DFT results

Q: What does r2SCAN give for Hf₂TaPt₆ in No. 63?
A: The bulk elastic modulus is 220 GPa.

Q: What does r2SCAN give for Cd₅OS₄ in No. 119?
A: The r2SCAN-BTE phonon thermal conductivity at 300 K, maximised over all directions is 6.67 W/m-K, the isotope-pure κph at T = 300 K, averaged over directions (BTE, r2SCAN) is 6.04 W/m-K, the proportion of heat-carrying phonon scattering due to four-phonon interactions in an r2SCAN BTE calculation at 300 K is 29.1 %, the Λ at κ_cum/κL = 0.5 (r2SCAN phonon BTE, 300 K) is 63.4 nm, the phononic thermal conductivity κph parallel to the crystallographic a axis at 300 K from the BTE at the r2SCAN level is 6.67 W/m-K and the κL along b at 300 K (r2SCAN, phonon BTE) is 6.67 W/m-K.

Q: What does r2SCAN give for Li₃MgGeP₃ in No. 8?
A: The enthalpy of formation is -0.61 eV per atom.

Task: estimate the PBEsol result for Li₃Y₁₃O₁₀N₆ in No. 123 (compare: mixture).
Answer: volume calculated with the PBEsol functional 13.26 Å^3/atom and PBEsol formation energy -2.590 eV per atom

Q: What does r2SCAN give for HfTaMoTc in No. 216?
A: The enthalpy of formation is -0.30 eV per atom.

Task: estimate the r2SCAN result for Ca2Tm3As3TeS in Cm (remark: 4f moments left out).
Answer: magnetic moment per atom 0.00 μ_B/atom

Q: What does r2SCAN give for K₂LiVO₄ in No. 61?
A: The calculated band gap is 4.44 eV.

Task: estimate the r2SCAN result for a ScTi₂Ru₃(101̄0) slab in No. 164.
Answer: γ_surf 2.65 J/m2